Q: What does MACE-MPA-0 (machine-learned potential) give for CaSSe$_4$ in Cmcm, #63?
A: The frequency of the lowest Γ-point optical mode (negative values denote imaginary frequencies) is -45.55 cm-1.